gaseous Si(vinyl)F2, name: difluoro(vinyl)silicon by binary-encounter-Bethe (BEB) theory on Hartree-Fock orbitals with an ωB97M-V threshold (remark: this method missed its lab check) → total electron-impact ionization cross section at the peak 8.79 Å²
hexagonal tantalum disilicide (No. 180), vacancy-mediated tin diffusion, on Si's site, paired with a vacancy of Si, rich limits set by the pure elements or spontaneous vacancies, ignoring other compounds by r2SCAN (remark: this method missed its lab check; diffusion in real samples may be far faster) → activation energy of diffusion with equilibrium vacancies, Ta-rich 1.92 eV, activation energy of diffusion with equilibrium vacancies, Si-rich 2.61 eV
amorphous oxide of In and Ga in the atomic ratio 2:1, O atom (bonded to 2 In and 1 Ga; 2.72 Å from the defect) at an O vacancy holding one H (charge +1; as H on metal; the missing O was bonded to 2 In and 2 Ga; nearest metals In at 1.9 Å, Ga at 2.0 Å, In at 2.1 Å, Ga at 2.9 Å and Ga at 3.6 Å) by HSE06 on r2SCAN geometries (remark: such values missed their lab check; a learned potential made the glass; includes a lasting rearrangement of the glass) → ¹⁷O quadrupole coupling constant (C_Q) 5.15 MHz
bare Ni(111), ordered monolayer of the thiol C18H38S (R-SH → RS* + ½ H2, R = octadecyl), 4.81 molecules per nm², 1 per cell by BEEF-vdW on rev-vdW-DF2 geometries (remark: this kind of calculation missed its lab check; such changes were mostly too negative) → work function change upon coating -1.69 eV
pristine iridium (111) substrate, C atom (bonded to 3 H and C; one of 8 alike) of intact adsorbed Ti(OiPr)4, coverage 0.63 per nm² by r2SCAN+rVV10 → C-H bond distance 1.09 Å, d(C–C) 1.51 Å, height z (z = 0 at the top heavy atom of the adsorbate-free surface) 3.7 Å
Hf substituted for one Si atom in the top plane of the Si-terminated hexagonal MoSi$_2$(10$\bar{1}$1) surface by r2SCAN+rVV10 on rescaled rev-vdW-DF2 geometries (remark: the same calculation in rev-vdW-DF2 missed its lab check on pure metals) → energy to replace one silicon atom with hafnium using the elemental solids as reservoirs -0.13 eV, energy change on moving the impurity to this site from an equivalent site 4.5 Å below the surface -1.56 eV
reaction in which water, assisted by HF, cleaves the B–F bond of [BF$_3$-F]⁻ in aqueous solution, 3 further explicit waters, etchant at 1 mol/L, direct path with no adduct by B3LYP-D4/C-PCM (remark: this method missed its lab check) → free energy difference at 25 °C between the two points that fix the ωB97M-V barrier (upper minus lower) 141.8 kJ/mol
amorphous multicomponent oxide with In, Ga and Zn cations in a mole ratio of 1:1:4, O atom (bonded to 1 In and 3 Zn; to 1 In and 2 Zn without the defect; 2.58 Å from the defect) at interstitial H (charge -1; as H on metal; nearest metals Zn at 1.6 Å, Zn at 1.7 Å, In at 2.9 Å, In at 2.9 Å and Zn at 3.0 Å) by HSE06 on r2SCAN geometries (remark: such values missed their lab check; a learned potential made the glass; usually not the lowest form at this charge) → ¹⁷O quadrupole coupling constant (C_Q) 2.67 MHz
bare tetragonal SrTiO3(001), TiO2-ended, ordered monolayer of the sulfonic acid C6H6O3S (R-SO3H → RSO3* + H*, R = phenyl, H* on a surface anion), 4.95 molecules per nm², 3 per cell by BEEF-vdW on rev-vdW-DF2 geometries (remark: not checked against measurements) → monolayer formation energy per molecule from the uncoated substrate and the vapor (negative values favorable) -1.53 eV
CuAl2 (I4/mcm), Nb on Cu's site, rich limits set by the pure elements or spontaneous vacancies, ignoring other compounds by PBEsol on r2SCAN geometries (remark: not checked against measurements) → Nb impurity formation energy in the Cu-rich limit, referenced to bulk Nb 1.85 eV, Nb impurity formation energy in the Al-rich limit, referenced to bulk Nb 1.32 eV
amorphous In-Zn oxide (In:Zn = 1:5), O atom (neighbours Zn at 1.96 Å (which has 4 O), Zn at 1.96 Å (4 O), Zn at 2.00 Å (4 O), Zn at 2.08 Å (5 O)), defect-free, quenched sample 5, 1 eV broadening, energy scale calibrated to ZnO's measured peak by r2SCAN with a full core hole (remark: not checked against measurements; a learned potential made the glass) → O K-edge XAS peak cross-section (1st of 2 peaks) 1.26 Mb, cross section at the 2nd of 2 maxima in the O K-edge NEXAFS 0.49 Mb
low-cristobalite SiO$_2$(101) with 4.9 single silanol groups per square nanometre, reaction O-SiHMe2* + O3 → O-SiMe2(OOOH)* (oxidant's insertion; following O-H* + SiH2Me2 → O-SiHMe2* + H2; the grafted Si is bonded to one O of the surface), 1.63 nm² cell by r2SCAN+rVV10 → ΔE$_{ZPE}$ of the intrinsic activation barrier (adsorbed state → TS) -0.06 eV, ZPE contribution to the saddle-point energy relative to the separated reactants -0.03 eV, ΔZPE_ads before reaction 0.03 eV, zero-point energy correction to the reaction energy from the separated reactants to the product 0.18 eV
In on As's site near the interface of HfO2 on In-terminated InAs(001), 1.1 Å into the InAs from interface 2, the lower cation-terminated (001) face of InAs against HfO2, at a site bonded to 4 In by HSE06 (remark: one site in one model) → net spin moment of the cell at charge -1 1 Bohr magnetons, d(In–In), shortest bond of the In atom, q = -1 2.715 Å, atomic charge of In in the intrinsic atomic orbital basis, charge state -1 -0.29 e, largest atomic Hirshfeld spin population, on In, charge state -1 0.27 Bohr magnetons
gaseous GaH2(OiPr), name: dihydrido(isopropoxo)gallium by binary-encounter-Bethe (BEB) theory on G0W0 levels//ωB97X-D3(BJ) (remark: not checked against measurements) → electron energy at which the ionization cross section peaks 78 eV
isolated slab with 6 metal-atom layers built from bulk P42/nmc ZrO$_2$ in the (101) orientation, indexed on a 3.6 × 3.6 × 5.2 Å cell, bare, doped with 2 Sc for Zr and 1 O vacancy per 45 Å² cell, dopants in the middle layers by one-shot HSE06 on r2SCAN+rVV10 orbitals and geometries (remark: not checked against measurements; the doped film is only metastable; includes a rearrangement of a face) → Sc dopant solution energy vs. bixbyite Sc$_2$O$_3$ taken in and monoclinic ZrO$_2$ expelled 0.421 eV per Sc
aqueous cleavage of the Si-H bond of Si-H at a corner of a ten-atom cage cut from silicon and capped with H, as on a (111) face (a cluster model of silicon) by HF2⁻ with NH4⁺, 3 further explicit waters, etchant at 1 mol/L, its parts already together, an alternative to the lowest path found, associative path by ωB97M-V/C-PCM//B3LYP-D4 (remark: this method missed its lab check) → Gibbs free energy barrier at 25 °C (largest rise from the reactants or any preceding minimum) 131.8 kJ/mol